Computed values

* bixbyite In$_2$O$_3$, ruthenium-for-indium substitution (RuIn), charge +2, spin 3/2, on the In site with 6 O at a mean 2.18 Å, about S6 symmetry, nucleus: In with 6 O at 2.11 to 2.24 Å, 3.85 Å from the atom with the most spin, mean of 6 alike: HSE06 (remark: the isotropic part lacks core polarization) principal ¹¹⁵In hyperfine value (smallest in size) 2.10 MHz, principal ¹¹⁵In hyperfine value (middle in size) 2.14 MHz, principal ¹¹⁵In hyperfine value (largest in size) 4.16 MHz
* zinc-blende InP (space group F-43m), vacancy of P, charge 0, spin 1/2, about D2d symmetry, nucleus: In with 3 P at 2.57 to 2.65 Å, with the most spin, mean of 4 alike: HSE06 (remark: this charge is never the stable one; a mean over unlike nuclei or directions; the isotropic part lacks core polarization) principal ¹¹⁵In hyperfine value (smallest in size) 898 MHz, principal ¹¹⁵In hyperfine value (middle in size) 904 MHz, principal ¹¹⁵In hyperfine value (largest in size) 1010 MHz
* InGaZnO4 (space group P2/m), Al on Ga's site next to a vacancy of Zn, Ga and Zn ordered in rows, charge -1, spin 1/2, about C1 symmetry, nucleus: In with 6 O at 2.10 to 2.26 Å, 4.64 Å from the atom with the most spin: HSE06 (remark: this charge is never the stable one; the isotropic part lacks core polarization) principal ¹¹⁵In hyperfine value (smallest in size) -15.1 MHz, principal ¹¹⁵In hyperfine value (middle in size) -16.5 MHz, principal ¹¹⁵In hyperfine value (largest in size) -16.7 MHz
* α-Al$_2$O$_3$, indium-for-aluminum substitution (InAl), charge +1, spin 1/2, about C1 symmetry, nucleus: In with 6 O at 1.99 to 2.37 Å, part of the defect, 2.37 Å from the atom with the most spin: HSE06 (remark: the isotropic part lacks core polarization) principal ¹¹⁵In hyperfine value (smallest in size) -151 MHz, principal ¹¹⁵In hyperfine value (middle in size) -163 MHz, principal ¹¹⁵In hyperfine value (largest in size) -165 MHz
* monoclinic HfO$_2$ (space group No. 14), indium-for-hafnium substitution (InHf), charge +1, spin 1, about C1 symmetry, nucleus: In with 7 O at 2.08 to 2.50 Å, part of the defect, 2.21 Å from the atom with the most spin: HSE06 (remark: a lower, rearranged state exists; the isotropic part lacks core polarization) principal ¹¹⁵In hyperfine value (smallest in size) -102 MHz, principal ¹¹⁵In hyperfine value (middle in size) -106 MHz, principal ¹¹⁵In hyperfine value (largest in size) -108 MHz